DFT results

Calculations on Sc4Nb4Sn3Ge (space group I4mm) with rev-vdW-DF2 (remark: doubtful: it includes the strain energy of another functional's geometry) yield an energy of mixing from ScNbGe and ScNbSn in the P4/nmm structure of 14.54 meV/atom.